Computed values

Crystal, Space group, Case, Theory, Remark, Eg at σ_max(r2SCAN) [eV]
cubic LiF (lithium fluoride), "Fm-3m, #225", "under uniaxial tension along [100], all other stress components relaxed", r²SCAN, past the first instability in r2SCAN; on a coarse k-mesh that may miss the band edges, 9.22